Task: estimate the DFT-r2SCAN result for a fluorine–nitrogen defect pair (F_i–N_O) in alpha-quartz silicon(IV) oxide in P3_221 (in the q = 0 charge state).
Answer: Si Bader charge (one atom, 3.2 Å from the defect center) 3.23 e, Si Bader charge (one atom, 3.7 Å from the defect center) 3.23 e and O Bader charge (one atom, 4.9 Å from the defect center) -1.61 e